Simulation summary

| crystal | case | functional | remark | reaction entropy at 298 K and 1 bar [J/(mol K)] | zero-point contribution to the reaction enthalpy [kJ/mol] |
|---|---|---|---|---|---|
| gas-phase oxidative addition Rh(C2H4)(acac) + Si2H6 → Rh(C2H4)(SiH3)2(acac) | acac: acetylacetonate | ωB97X-D3(BJ) | the bond is only partly broken in the product | -175.3 | 10.8 |
| protonolysis reaction AlH(CH3)2(g) + CH3OH(g) → AlH(CH3O)(CH3)(g) + CH4(g) | - | ωB97X-D3(BJ) | - | -28.3 | 1.8 |
| the gas-phase protolysis TiI4 + H2O2 → Ti(OOH)I3 + HI | - | ωB97X-D3(BJ) | - | 5.1 | -10.4 |
| the gas-phase insertion MoH2Cp2 + SiF2 → MoH(SiHF2)Cp2 | - | ωB97X-D3(BJ) | - | -170.6 | 10.2 |
| protonolysis reaction RhH(CO)4(g) + HCl(g) → RhCl(CO)4(g) + H2(g) | - | ωB97X-D3(BJ) | - | -20.4 | -9.6 |
| gas-phase abstraction Pt(acac)2 + H → Pt(CH3C(O)CHC(CH2)O)(acac) + H2 | acac: acetylacetonate | ωB97X-D3(BJ) | - | 24.3 | -8.6 |
| the gas-phase ligand exchange Ni(acac)2 + BH3 → NiH(acac) + BH2OC(CH3)(CHC(CH3)(O)) | acac: acetylacetonate | ωB97X-D3(BJ) | a ground state's spin is unsure | 23.0 | 9.4 |
| CuCl + H2O → CuH(OH)Cl (gas phase, oxidative addition) | - | ωB97X-D3(BJ) | a species has a lower, rearranged form; a species is a high-lying triplet, not what would really form | -98.0 | -12.0 |
| gas-phase abstraction Ir(EtCp)(chd) + H → Ir(cyclo[CH2CHCHCHCHCH])(EtCp) + H2 | chd: 1,3-cyclohexadiene | ωB97X-D3(BJ) | - | 33.5 | -11.9 |
| MoCl4 + Si2H6 → Mo(SiH3)2Cl4 (gas phase, oxidative addition) | - | ωB97X-D3(BJ) | - | -182.7 | 13.2 |
| gas-phase protolysis Pt(CH3)2(cod) + HCOOH → Pt(HCOO)(CH3)(cod) + CH4 | cod: 1,5-cyclooctadiene | ωB97X-D3(BJ) | - | -27.9 | -2.9 |
| the gas-phase oxidative addition TaHCp2 + H2 → TaH3Cp2 | - | ωB97X-D3(BJ) | - | -142.2 | 22.0 |
| gas-phase reaction Mo(CO)5 + SiH3OH → MoH(OSiH3)(CO)5 | second reactant: a molecular model of a lone silanol, in its smallest model; surface modeled: silica | ωB97X-D3(BJ) | - | -151.2 | -4.9 |
| gas-phase metathesis of InCl3 with SiH3N(CH3)2 to form In(N(CH3)2)Cl2 and SiH3Cl | - | ωB97X-D3(BJ) | - | -5.7 | -1.4 |
| gas-phase silylation ScCp2Cl + SiH4 → Sc(SiH3)Cp2 + HCl | - | ωB97X-D3(BJ) | - | 5.0 | -6.2 |
| the gas-phase abstraction SiH3N(CH3)2 + H → SiH2N(CH3)2 + H2 | - | ωB97X-D3(BJ) | - | 16.3 | 1.4 |